{"formula": "Mg₈In₃", "sg": "C2/m", "case": "(100) surface, 9.6 Å thick layer", "xc": "r²SCAN", "work function [eV]": 3.72}
{"formula": "RuO₂ (ruthenium oxide)", "sg": "C2/m", "case": "(100) surface, 20.7 Å thick layer", "measured": "RuO2 (tetragonal, P42/mnm): work function = 5.2 eV", "xc": "GGA-PBEsol", "work function [eV]": 5.65}
{"formula": "Sc₂As", "sg": "P4/nmm", "case": "(100) surface, 11.8 Å thick layer", "xc": "r²SCAN", "density of states within about 0.2 eV of the Fermi level [states/eV per atom]": 1.014}
{"formula": "YAgOSe", "sg": "R-3m", "case": "(11-20) surface, 3.9 Å film", "xc": "HSE", "ionization energy [eV]": 5.79}
{"formula": "B11 TiAg", "sg": "P4/nmm", "case": "Y substituting for Ti, 1 in 16", "xc": "MS1", "remark": "doubtful: it includes the strain energy of another functional's geometry", "substitution energy [eV]": 0.97}
{"formula": "Na₂LiCa₆N₃Te₃", "sg": "C2/m", "xc": "GGA-PBEsol", "remark": "doubtful: it relaxed to a cell whose proportions differ from the given one's by over 8%", "energy of mixing from LiCa2NTe and NaCa2NTe in the P4/mmm structure [meV/atom]": 1.570}
{"formula": "Sr2Au3Ga4Bi", "sg": "C222", "case": "Cd substituting for Au (5-fold site), 1 in 9", "xc": "MS-PBEl", "remark": "doubtful: it includes the strain energy of another functional's geometry", "substitution energy [eV]": 1.19}
{"formula": "In₂TeMoO₈", "sg": "Cmmm", "case": "(010) surface, 10.4 Å thick layer", "xc": "r²SCAN+SOC", "ionization energy [eV]": 5.48}